Computed values

## amorphous phase of In-Ga-Zn-O with 3:1:2 cation stoichiometry, In atom (bonded to 5 O and 1 H; to 5 O without the defect; 1.95 Å from the defect) at interstitial H (charge -1; as H on metal; nearest metals In at 1.9 Å, In at 2.0 Å, Zn at 2.3 Å, Zn at 2.8 Å and In at 3.2 Å)
LAK on r2SCAN geometries results
remark: such values missed their lab check, which had only other elements; a learned potential made the glass; usually not the lowest form at this charge
¹¹⁵In NMR quadrupolar coupling parameter C_Q: 231 MHz

## amorphous In-Ga-Zn oxide (In:Ga:Zn = 10:1:1), In atom (bonded to 5 O; 3.78 Å from the defect) at an O vacancy (charge 0; the missing O was bonded to 4 In; nearest metals In at 1.5 Å, In at 1.9 Å, In at 2.4 Å, In at 2.6 Å and In at 3.7 Å)
DFT (r2SCAN) results
remark: such values missed their lab check, which had only other elements; a learned potential made the glass; includes a lasting rearrangement of the glass
¹¹⁵In NMR quadrupolar coupling parameter C_Q: 153 MHz
η_Q: 0.72

## amorphous In-Ga-Zn oxide (In:Ga:Zn = 4:1:1), In atom (bonded to 6 O; 3.68 Å from the defect) at interstitial H (charge -1; as a hydroxyl; nearest metals In at 2.6 Å, In at 2.7 Å, In at 2.7 Å, In at 3.0 Å and In at 3.1 Å)
DFT (r2SCAN) results
remark: such values missed their lab check, which had only other elements; a learned potential made the glass; it may ionize in a larger cell; metals trap two of the electrons, and in HSE06 such forms are almost never as stable as charge +1
¹¹⁵In NMR quadrupolar coupling parameter C_Q: -75 MHz
η_Q: 0.89

## amorphous phase of In-Ga-Zn-O with 1:1:2 cation stoichiometry, In atom (bonded to 6 O; to 5 O without the defect; 3.43 Å from the defect) at an O vacancy (charge +2; the missing O was bonded to 4 In; nearest metals In at 2.3 Å, In at 2.4 Å, In at 2.4 Å, Zn at 2.8 Å and In at 3.3 Å)
LAK on r2SCAN geometries results
remark: such values missed their lab check, which had only other elements; a learned potential made the glass; includes a lasting rearrangement of the glass; the sign means little, as η is near 1
¹¹⁵In NMR quadrupolar coupling parameter C_Q: 257 MHz